With DFT-r2SCAN, we obtain for La$_4$TeS$_3$ (space group R$\bar{3}$m) a calculated bandgap of 0.00 eV.
With DFT-HSE06, we obtain for Tl2Cu2Hf3Se8 (space group C2/m) a calculated bandgap of 1.32 eV.
Calculations on BiAlTeO$_6$ (space group P312) with DFT-PBEsol yield a calculated bandgap of 2.44 eV.
Calculations on Zr$_3$Te$_2$S$_4$ (space group P$\bar{3}$m1) with HSE06+D3 yield a calculated bandgap of 0.00 eV.
With QSGW, we obtain for PbSe (space group Cmcm) a calculated bandgap of 1.69 eV. Experimentally, PbSe (phase not stated) has a band gap of 0.26 eV (298 K, direct, at L, optical absorption).
With DFT-r2SCAN, we obtain for Gd$_3$InSi (space group Cmmm) a calculated bandgap of 0.00 eV.
Calculations on Zn$_3$SeS$_2$ (space group Cc) (start: r²SCAN) with GW (G₀W₀@r2SCAN) yield a calculated bandgap of 3.37 eV.
With DFT-r2SCAN, we obtain for ZrNb$_2$Fe$_9$ (space group R$\bar{3}$m) a calculated bandgap of 0.00 eV.
With DFT-HSE06, we obtain for Si3TeS2 (space group P3m1) a calculated bandgap of 0.16 eV.
Calculations on HgCd$_3$O$_4$ (space group Pmn2$_1$) with HSEsol yield a calculated bandgap of 0.47 eV.
With G0W0 with spin-orbit coupling, we obtain for K3TeF7 (space group Cm) a calculated bandgap of 7.58 eV.
Calculations on C$_6$H$_6$O$_8$N$_4$F$_4$ (space group P2$_1$/c) with DFT-HSE06 yield a calculated bandgap of 5.88 eV.
With DFT-HSE06, we obtain for Cu$_2$ZrSe$_3$ (space group C2/m) a calculated bandgap of 1.21 eV.
Calculations on Gd$_2$BiI$_2$ (space group P$\bar{3}$m1) with DFT-HSE06 yield a calculated bandgap of 0.00 eV.
Calculations on Cu$_7$PdSb$_8$F$_{48}$ (space group C2/m) with DFT-HSE06 yield a calculated bandgap of 0.00 eV.
Calculations on SnPOF7 (space group Pbca) with DFT-HSE06 yield a calculated bandgap of 7.03 eV.
With DFT-r2SCAN, we obtain for In$_2$TeSe (space group P$\bar{6}$m2) a calculated bandgap of 0.46 eV.
Calculations on Sc2ZnO (space group R-3m) with DFT-HSE06 yield a calculated bandgap of 0.00 eV.
Calculations on PdP$_4$F$_{12}$ (space group I$\bar{4}$3m) with DFT-HSE06 yield a calculated bandgap of 5.99 eV.
Calculations on P$_4$S$_6$ (space group P2$_1$/m) with DFT-HSE06 yield a calculated bandgap of 3.10 eV.
With DFT-HSE06, we obtain for Sc2CSe (space group R-3m) a calculated bandgap of 0.00 eV.
With r2SCANh, we obtain for Tl2HgSnTe4 (thallium mercury tin telluride) (space group #121) a calculated bandgap of 0.89 eV.
With HSE06+D3, we obtain for RbInTe (space group Cmcm) a calculated bandgap of 0.29 eV.
Calculations on AgZn2GaSe4 (space group I-42m) with DFT-HSE06 yield a calculated bandgap of 1.88 eV.